[PBE] Si6Sn5Ge [Cm]: theoretical E_gap = 0.17 eV
[PBEsol] Zr2GeSiO8 [I-4], neutral vacancy on the Zr sublattice (VZr) (site 2 of 2), cell size N_atoms = 24: average outward breathing displacement of the defect's nearest neighbours = 0.204 angstrom, greatest distance moved by any host atom = 0.479 angstrom